DFT results

Crystal; Symmetry; System; Functional; Remark; Result
InGaZnO₄; #10; oxygen monovacancy complexed with antisite gallium on the zinc sublattice, with an ordered cation distribution, O site with local environment 2 Ga + 2 Zn, mean neighbour distance 1.99 Å, net spin moment 1 μB when the charge is +2 and 0 μB when it is +1, in a metastable geometry when it is +2; HSE06 hybrid DFT; "one charge is never the lowest (negative U); the pair isn't bound at some charges; such barriers missed their lab check, and real ones can be far lower"; "ΔEb for e⁻ capture (Marcus), initial charge state +2 0.01 eV; ΔEb for hole capture, q = +1 (classical, from potential energy curves along the configuration coordinate) 0.03 eV; Marcus barrier for hole capture in charge state +1 0.04 eV"
SiHI adsorbed on Si-terminated C54-TiSi2(111); -; -; rev-vdW-DF2; -; "shortest bond between an Si atom of the adsorbate and an Si atom of the surface 2.52 angstrom; shortest Si-Ti distance (adsorbate Si, surface Ti) 2.52 angstrom; silicon–hydrogen bond length in the adsorbate 1.50 angstrom; silicon–iodine bond length in the adsorbate 2.52 angstrom"
otherwise H-covered Si(001)-2×1, with its top layer of Ge; -; "band of the twist of BH2 bonded to two Ge (mixed with the wag of H bonded to B and Ge; one mode per cell) at the reacting site after the step B2H6(g) → BH3* + BH3(g) (at the two atoms of one dimer (bare Ge and bare Ge)), 2.4 nm² per periodic cell"; DFT (PBEsol); "not checked against measurements; the product may have lower forms"; per-cell infrared absorption intensity for light polarized normal to the surface 0.0 km/mol
the reaction AlH3(N(CH3)3)* → AlH2(N(CH3)3)* + H* on Al-terminated θ-CuAl2(001) precovered with 2.2 dmap per nm²; -; 1.83 nm² cell, dmap: 1-dimethylamino-2-propoxide; optB88-vdW//rev-vdW-DF2; "the same calculation in rev-vdW-DF2 missed its lab check on clean surfaces' barriers; the surface itself rearranges; the saddle has no imaginary mode on a rigid slab"; reaction barrier measured from the adsorbed reactant 0.61 eV